DFT results

reaction Co(CO)₄* → Co(CO)₃* + CO* on Al/Co-terminated CoAl(110) precovered with 2.2 CH₃CH(CH₂)CH₃ per nm², surface cell area 0.91 nm² / harmonic transition-state theory on r2SCAN+rVV10//rev-vdW-DF2 (remark: the same calculation in rev-vdW-DF2 missed its lab check on clean surfaces' barriers; it may split as it lands; the slab's lower magnetic state isn't used; may be too fast, as any rise to the separated fragments isn't counted) / log10(kf/s⁻¹) at 200 °C 12.6 / log10(kf/s⁻¹) at 300 °C 12.6 / log10(kf/s⁻¹) at 400 °C 12.6
GaN(10-10) surface with each top-layer Ga capped by one NH₂ and each top-layer N by one H, band of the bend of NH bonded to Ga and Si (the higher in wavenumber of 2 such; one mode per cell) at the reacting site after the step N-H* + SiMe3(NMe2) → N-SiMe3* + HNMe2, cell area 1.0 nm² / rev-vdW-DF2 (remark: not checked against measurements; the product may have lower forms) / infrared intensity per cell for polarization perpendicular to the surface 25 km/mol
Ir4 supported on trimethylsilylated α-cristobalite SiO₂(101) with OSiMe3 and OH surface densities of 2.4 and 2.4 nm⁻², respectively, adsorption only, no surface reaction / PBEsol (remark: the same calculation in r2SCAN+rVV10 missed its lab check; may include a change of the surface itself; an atom lies within the surface; another search's cluster is lower in this method; rests on an intact structure that is metastable against reacting with the surface; the flat form isn't level) / relative energy of the upright or heaped isomer with respect to the flat-lying isomer 0.56 eV
osmium (space group No. 194), vacancy-assisted Cr migration, substitutional on the Os site, paired with V_Os / PBEsol on r2SCAN geometries / μ(Cr) at the transition state 0 μ_B
the reaction AlH3(N(CH3)3)* → AlH2(N(CH3)3)* + H* on Al-terminated θ-CuAl2(001) precovered with 2.2 Me-amd per nm², 1.83 nm² cell, Me-amd: N,N'-dimethylacetamidinate / optB88-vdW//rev-vdW-DF2 (remark: the same calculation in rev-vdW-DF2 missed its lab check on clean surfaces' barriers; the layer has a lower arrangement that the search missed; the layer rearranges into a higher form than its reference, and a lower one may exist) / barrier height from the adsorbed reactant to the transition state 1.00 eV / transition-state energy relative to the gas-phase reactant -0.25 eV
bare ZrO₂(001) (monoclinic, rearranged, 11.2 HF adsorbed per nm²), 1.07 nm² surface cell / HSE06//r2SCAN+rVV10 (remark: a rebuilt layer, which a real surface needn't reach) / ΔE_vac vs. the unmodified surface (referenced to the potential deep in the slab) -0.85 eV
bare Ni(111) surface, ordered monolayer of the phosphonic acid C18H39O3P (R-PO(OH)2 → RPO3H* + ½ H2, R = octadecyl), 3.85 molecules per square nanometre, with 1 in the computational cell / optB88-vdW on rev-vdW-DF2 geometries (remark: not checked against measurements) / grafting energy per molecule from the vapour onto the ungrafted surface (favourable when negative) -3.57 eV
the reaction cyclo[C(CH3)CH2CH2CH2CH2]* → cyclo[C(CH3)CH2CH2CH2CH]* + H* on Ir(100) / optB88-vdW//rev-vdW-DF2 (remark: the same calculation in rev-vdW-DF2 missed its lab check) / barrier height from the adsorbed reactant to the transition state 0.31 eV